Calculated properties

| Compound | Symmetry | System | Theory | Remark | Result |
|---|---|---|---|---|---|
| gaseous BH2(NEt2) | - | name: (diethylamino)borane | G0W0@ωB97X-D3(BJ)//ωB97X-D3(BJ) | - | EB of occupied level 7 (numbered from the HOMO, degenerate levels grouped) 14.5 eV; EB of occupied level 8 (numbered from the HOMO, degenerate levels grouped) 14.6 eV; EB of occupied level 9 (numbered from the HOMO, degenerate levels grouped) 15.0 eV; EB of occupied level 10 (numbered from the HOMO, degenerate levels grouped) 15.6 eV; EB of occupied level 11 (numbered from the HOMO, degenerate levels grouped) 16.4 eV; EB of occupied level 12 (numbered from the HOMO, degenerate levels grouped) 17.6 eV |
| 4H-SiC | P63mc | Sc on Si's site next to interstitial F, 4H polytype, charge 0, on the C site with 4 Si at 1.89 Å and the Si site with 4 C at 1.88 to 1.89 Å, atom: F with 1 C at 1.43 Å and 1 Sc at 1.87 Å, part of the defect | PBEsol ΔSCF on r2SCAN geometries | such values missed their lab check, which had only other elements | F 1s binding energy minus that of fluorine substituting for carbon in charge state +1 -0.49 eV |